Q: What does HSE06 on r²SCAN geometries give for InGaZnO₄:W (R3m, 11.1% substitution on the In site, [W] = 1.4×10²¹ cm⁻³) (crystal with separate Ga and Zn layers, neutral dopants in a periodic supercell, undoped r2SCAN lattice parameters, C_s site symmetry, without SOC) (remark: not checked against measurements)?
A: The calculated energy gap of the pure host crystal is 2.995 eV.

Q: What does r²SCAN on r²SCAN+rVV10 geometries give for 2H-MoS2 (P63/mmc) with V on 12.5% of the Mo sites (2.3×10²¹ cm⁻³) (bulk layered crystal, periodic array of neutral dopants, at the undoped r2SCAN+rVV10 lattice, no spin-orbit coupling) (remark: not checked against measurements)?
A: The calculated energy gap of the pure host crystal is 1.030 eV.

Task: estimate the LAK on r²SCAN geometries result for Si (Fd-3m) doped with 0.463 at.% substitutional C (2.3×10²⁰ cm⁻³) (periodically doped with neutral impurities, r2SCAN cell parameters from before doping, excluding SOC) (remark: not checked against measurements).
Answer: calculated energy gap of the pure host crystal 1.137 eV and calculated lowest unoccupied minus highest occupied band energy in the doped supercell over the k-point set 1.131 eV

Task: estimate the r2SCAN result for N-doped SiGe (F-43m, 3.7×10²⁰ cm⁻³, 1.56% of Ge sites substituted) (ordered alloy host, periodically repeated neutral impurities of 3m point symmetry, r2SCAN lattice of the dopant-free host, spin-orbit coupling not included) (remark: not checked against measurements).
Answer: calculated energy gap of the pure host crystal 0.773 eV and calculated lowest unoccupied minus highest occupied band energy in the doped supercell over the k-point set 0.253 eV

Task: estimate the TASK on r²SCAN geometries result for C-doped InP (F-43m, 7.3×10²⁰ cm⁻³, 3.7% of P sites substituted) (ordered neutral dopants, r2SCAN+rVV10 lattice parameters of the pristine host, spin-orbit coupling neglected) (remark: not checked against measurements).
Answer: calculated energy gap of the pure host crystal 1.835 eV

Task: estimate the HSE06 on r²SCAN geometries result for Si₃Ge (space group P-4m2) in which Te replaces 2.08% of the Si atoms (7.5×10²⁰ cm⁻³) (ordered alloy, periodic array of neutral dopants, site beside 2 Si and 2 Ge, at the undoped r2SCAN lattice, site symmetry mm2, no spin-orbit coupling) (remark: not checked against measurements).
Answer: calculated energy gap of the pure host crystal 0.908 eV

Q: What does HSE06 on r²SCAN geometries give for 4H-SiC:Sn (P63mc, 1.56% of Si sites, [Sn] = 7.6×10²⁰ cm⁻³) (ordered neutral h-site dopants, 4 C neighbors, undoped-host lattice (r2SCAN), site sym. 3m, w/o SOC) (remark: not checked against measurements)?
A: The calculated energy gap of the pure host crystal is 3.136 eV.

Task: estimate the TASK on r²SCAN geometries result for c-Si (Fd-3m) containing 1.5×10²¹ Sn atoms per cm³ on lattice sites (3.12 at.%) (periodically doped with neutral impurities, r2SCAN cell parameters from before doping, excluding SOC) (remark: not checked against measurements).
Answer: calculated energy gap of the pure host crystal 1.024 eV and calculated lowest unoccupied minus highest occupied band energy in the doped supercell over the k-point set 0.954 eV